DFT (r2SCAN) run on Ca2In2O5 (Pnma) finished: average atomic basin volume of calcium from Bader analysis = 12.0 Å^3, average atomic basin volume of indium from Bader analysis = 13.4 Å^3, average atomic basin volume of oxygen from Bader analysis = 15.4 Å^3
DFT (r2SCAN) run on Nb5Pd4P4 (I4/m) finished: average Bader charge of Nb = 1.10 e, average Bader charge of Pd = -0.36 e, average Bader charge of P = -1.02 e